inward hopping of F at the Mo (111) facet, the most weakly bound atom of an adsorbed layer of 9.7 F atoms/nm² (5 per cell), with the others left on the surface, from its most stable site up to 2.15 Å deep to that 2.15 to 4.3 Å deep
functional: rev-vdW-DF2
remark: not checked against measurements; metastable, as a structure with another adatom moved lies lower
overall electronic energy barrier (w/o ZPVE): 0.43 eV
zero-point energy correction to the barrier: -0.02 eV
kinetic prefactor (300 °C): 6.9e+12 s⁻¹

A-La2O3, Ge_La-Ge_La pair, in its lowest form at each charge
functional: HSE06 hybrid DFT
remark: its two charges lie on unlike sites or axes; not checked against measurements
thermodynamic transition level ε(0/-2) relative to the valence band maximum at a hydrostatic volumetric strain of -1.5%: 3.702 eV
thermodynamic transition level ε(0/-2) relative to the valence band maximum at a hydrostatic volumetric strain of +1.5%: 3.523 eV
Fermi level above E_V at which the stable charge state changes between 0 and -2, with +2% biaxial strain in the (001) plane: 3.187 eV
ε(0/-2) − E_VBM for the lowest-energy orientation under [100] uniaxial stress at -1% strain: 3.585 eV
ε(0/-2) − E_VBM for the lowest-energy orientation under [100] uniaxial stress at +1% strain: 3.551 eV

slab model of the orthorhombic Pca21 ZrO2 (111) surface (free-standing, 10 cation layers), polar axis c, bare
functional: LDA on r2SCAN+rVV10 geometries
remark: not checked against measurements; it may have no barrier to the lower form; only metastable
vacuum level (VL) offset of the +P face with respect to the −P face: -3.02 eV

InAl3P4 in P-43m, cubic, Au_Al, an ordered alloy
functional: DD-RSH-CAM
spectral width of the emission at T = 300 K (h⁺ capture, initial q = -2): 0.25 eV

HfN in Fm-3m, Sb migration by the vacancy mechanism, on N's site, paired with a vacancy of N
functional: PBEsol on r2SCAN geometries
remark: not checked against measurements; activation energies built on it missed their lab check
E_m (3D): 3.28 eV
peak energy of the highest impurity–vacancy exchange step, measured from the most strongly bound impurity–vacancy pair: 3.09 eV

a single Ag adatom at a B step (with a triangular microfacet) of Mg(0001)
functional: DFT (PBEsol)
remark: the same calculation in r2SCAN+rVV10 missed its lab check on metal adatoms; the adatom is metastable, as it's lower once it enters or rearranges the surface
E_ads at the step foot (vs. free atom, negative = bound): -3.097 eV

(3 OH + H2O)/GaN(0001) with one adsorbate atop every surface Ga, band of the Ga-O stretch of OH bonded to Ga (mixed with the torsion of OH bonded to Ga; 10 modes per cell), 1.0 nm² cell
functional: DFT (PBEsol)
remark: the slab has an unscreened polarization field; another conformer than in r2SCAN+rVV10
bond length averaged over the stretching bonds: 1.857 Å

α-cristobalite SiO2(101) with 4.9 NH2 per nm², Al atom (in AlCl2; bonded to 2 Cl, and to 2 N of the surface) of the adsorbed product of the step N-H* + AlCl3 → N-AlCl2* + HCl, coverage 0.61 per nm²
functional: r2SCAN on r2SCAN+rVV10 geometries
remark: one of several forms of this termination; the surface is metastable, as it has a lower form; the product may have lower forms
Q_Bader of Al (ground state): 2.41 e
Bader charge on Al in the core-hole state, including the charge of the hole: 2.66 e
Bader electrons gained by the adsorbate upon core-hole creation (overestimates the charge transfer): 0.36

AlN in P63mc, hexagonal, interstitial Na at the ⟨a+c⟩ mixed TD, Burgers vector 1/3⟨11-23⟩, line along [0001], glide plane (1-100), lowest core structure found, one defect per 10.0 Å of line
functional: r2SCAN meta-GGA
remark: this method missed its lab check in Si; the core shifts or is rebuilt, so it depends on the defects' spacing; may not be converged with the cell's size
dislocation binding energy for a Fermi level 0.9 eV above the valence band maximum, positive if attractive: 3.72 eV
dislocation binding energy for a Fermi level 3.58 eV above the valence band maximum, positive if attractive: 6.67 eV

anatase TiO2 in I41/amd, Al on Ti's site next to N on O's site, charge +1, spin 1/2, about Cs symmetry, nucleus: N with 1 O at 1.33 Å, 1 Al at 1.88 Å and 1 Ti at 1.95 Å, part of the defect and with the most spin
functional: DD-PBE0 on HSE06 geometries
a_iso(¹⁴N): 21.5 MHz
axial part b of the ¹⁴N hyperfine interaction (A∥ = a_iso + 2b): 33.0 MHz
¹⁴N nuclear quadrupole coupling constant: -4.88 MHz
N↑ − N↓ in the atom's Voronoi cell: 0.622 electrons

N2H4/hydroxylated wz-ZnO(0001) with a bridging OH coverage of 5.6 nm⁻², coverage 0.92 per nm², intact
functional: HSE06-D3//r2SCAN+rVV10
remark: not checked against measurements; the slab has an unscreened polarization field; a bond of the surface opens
E_ads (negative for stable adsorption): -1.68 eV

initially bare amorphous HfO2, after adsorbing 5.0 HBr per nm², removal of one surface atom as H2O(g), 1.20 nm² cell
functional: RPBE//r2SCAN+rVV10
remark: not checked against measurements; a rebuilt layer, which a real surface needn't reach; an upper bound; one patch of a glass that a learned potential made
energy of removal at the most favourable site found, using surface ligands where any are needed: 0.77 eV